DFT results

Crystal; Symmetry; Case; Functional; Remark; Result
bare alpha-Al2O3 (0001); -; "C atom (in C2H5; bonded to 3 H and C; one of 2 alike) of reacted AlEt3 (split into C2H5Al (on O) and 2 × C2H5 (on Al)), adsorption density 0.73 nm⁻²"; r2SCAN+rVV10; other products may be lower; "min. C-H bond distance 1.09 Å; length of the longest carbon–hydrogen bond 1.10 Å; C–C bond length 1.54 Å; vertical position with respect to the top non-H surface atom prior to adsorption 3.1 Å"
amorphous InGaZnO4; -; "H atom (neighbours Zn at 1.57 Å (which has 2 O), Zn at 1.82 Å (4 O); nearest O at 2.77 and 2.91 Å) at an O vacancy holding one H (charge +1; as H on metal; the missing O was bonded to 1 Ga and 2 Zn; nearest metals Zn at 1.8 Å, Zn at 2.6 Å, Ga at 3.5 Å, Zn at 3.6 Å and Zn at 3.6 Å)"; LAK on r2SCAN geometries; "such values missed their lab check, which had only other elements; a learned potential made the glass; includes a lasting rearrangement of the glass"; "²H quadrupolar coupling constant (C_Q) 0.072 MHz; asymmetry ηQ of the quadrupole coupling tensor 0.35"
Bi5TiLa3; No. 193; r2SCAN lattice parameters and atomic positions; HSE06 + Boltzmann transport with a constant mean free path; "the same calculation in r2SCAN missed its lab check; without dispersion, so weakly bound layers or chains may lie too far apart; the mean Hall coefficient's sign depends on the scattering that is assumed; so anisotropic that a polycrystal's value can lie far from the mean"; "weak-field ordinary Hall coefficient at 295 K with the magnetic field along the a axis 6.29 ×10⁻¹⁰ m³/C; 295 K low-field ordinary Hall coefficient (B along c, electrons negative, holes positive) -20.2 ×10⁻¹⁰ m³/C; ordinary RH at 295 K (low-field limit, directional average, negative if electron-like) -2.54 ×10⁻¹⁰ m³/C"
gas-phase reaction GeH3(NMe2) → GeH2(NMe2) + H; -; -; r2SCAN-D4//PBE0-D3(BJ); -; bond dissociation enthalpy (BDE) at 298 K 313.7 kJ/mol
Cu(100) (clean surface); -; "N atom (in C2H6N; bonded to 2 C, and to 2 Cu of the surface) of the adsorbed product of the step SiMe3(NMe2) → SiMe3* + NMe2*, adsorption density 0.99 nm⁻²"; r2SCAN ΔSCF on r2SCAN+rVV10 geometries; "not checked against measurements; the product may have lower forms"; "N 1s core-level shift vs. N bound to 2 C and Si in gas-phase DMATMS after adding the work function of the adsorbate-free surface -1.42 eV; initial-state N 1s CLS (ref.: N bonded to 2 C and Si in gas-phase DMATMS, work function Φ of the adsorbate-free surface added) 1.63 eV; final-state term of ΔEB(N 1s) relative to N bonded to 2 C and Si in gaseous (CH3)3SiN(CH3)2 (adsorbate-free work function φ added to the surface EB) -3.05 eV"
diamond-cubic germanium; No. 227; C substitutional adjacent to O in an interstitial position, most stable geometry for each charge state; r2SCAN; -; "minimum principal component of the elastic dipole tensor for q = 0 (positive = expansive) -10.1 eV; middle principal value of the elastic dipole tensor Pij at q = 0 (positive = expands the crystal) -9.6 eV; largest principal value of the elastic dipole tensor in charge state 0 (positive for lattice expansion) 0.8 eV"
amorphous In-Zn-O with In:Zn = 1:1; -; Zn atom (bonded to 5 O at 1.95 to 2.16 Å), undefected host, quenched structure no. 3; LAK on r2SCAN geometries; "such values missed their lab check; a learned potential made the glass"; nuclear quadrupole coupling constant C_Q of ⁶⁷Zn 12.7 MHz
bond scission of adsorbed CH2CCHC that gives CHCCHC* and H* on cobalt (0001); -; -; optB88-vdW//rev-vdW-DF2; not checked against measurements; reaction energy at infinite separation of the adsorbed species -0.33 eV
bare W(110) slab; -; "bis(tert-butylimido)bis(dimethylamido)molybdenum adsorbed on a full inhibitor layer of aniline (bound by aniline → C6H6N* + ½ H2; 2.0 per nm²), 1.48 nm² periodic slab, gas held at 10 Pa"; transition-state theory on r2SCAN+rVV10; "not checked against measurements; with estimated vibrations"; log10(equilibrium coverage) of the molecularly adsorbed species at 250 °C, as a fraction of sites and with reactions neglected -5.6
hydroxylated bixbyite In2O3(111) with 3.4 bridging OH/nm²; -; reaction OH* + EtSH → SEt* + H2O (surface group's replacement), A = 1.78 nm² per surface cell; RPBE//r2SCAN+rVV10; not checked against measurements; "adsorption energy before reaction (negative if bound) 0.14 eV; reaction energy with both reactants and products at infinite separation -0.29 eV; reaction energy excluding product desorption (separated reactants to adsorbed products) -0.66 eV; energy of desorption of the gaseous product 0.37 eV"
reaction Ti(CH3CH(CH3)O)2* → Ti(CH3CH(CH3)O)(CH3C(CH3)O)* + H* on Al-terminated Al3Ti(110); -; -; harmonic transition-state theory on rev-vdW-DF2; "this method missed its lab check on barriers; the program warned about an electronic state; the barrier may be too low, as DFT didn't follow the whole path"; log₁₀(k_−1/s⁻¹), reverse step, per site with θ = 1 for each reacting adsorbate, T = 300 °C 10.7
a single Rh adatom at an A step (with a square microfacet), with Zn in every second site of its edge, of Rh(111); -; -; PBEsol; "the same calculation in r2SCAN+rVV10 missed its lab check on metal adatoms; the added element's arrangement is assumed"; adsorption energy of the adatom attached to the step from the lower terrace, free-atom reference (negative = bound) -6.188 eV